Crystal & Symmetry & Case & Functional & Remark & Result \\
\hline
NaCrSe2 & P-3m1 & neutral Se vacancy, 36-atom cell, from the pure elements & PET-OMat-S (machine-learned potential) & - & formation enthalpy 2.6 eV \\
Mg$_3$La$_4$ & Cmmm & V$_\text{La}^{0}$ (14-fold site), 28-site supercell, μ_Mg at the Mg-rich limit & r2SCAN & - & formation enthalpy 1.3 eV \\
La$_3$Au$_4$Sn$_2$(010) surface & C2/m & 4.7 Å thin film & HSE06 & - & E$_{vac}$ − E$_F$ 4.0 eV \\
In$_2$GaSb$_3$ & C2/m & Sn$_\text{Ga}$, on 1 of 4 sublattice sites & HSE06 & - & density of states within about 0.4 eV of the Fermi energy 0.308 states/eV per atom \\
Ba$_3$Fe$_2$O$_5$Te & P4/mmm & V$_\text{Fe}^{0}$, 33-site supercell & r2SCAN & not the ground state & density of states within about 0.4 eV of the Fermi energy 0.222 states/eV per atom; spin polarization around the Fermi energy -14.73 %; net spin magnetic moment per cell 23.39 μB; largest on-site spin moment 3.840 μB \\
MgV$_4$S$_8$(001) surface & F$\bar{4}$3m & 14.6 Å thin film & r2SCAN & - & largest on-site spin moment 1.669 μB \\
Ba$_4$SrCaO$_6$ & C2/m & - & MACE-MPA-0 (machine-learned potential) & - & cell volume per atom 20 Å^3/atom \\
BaAuNiSn$_2$(100) surface & P4/nmm & 4.7 Å thin film & r²SCAN+rVV10 & doubtful & density of states within about 0.2 eV of the Fermi energy 0.401 states/eV per atom \\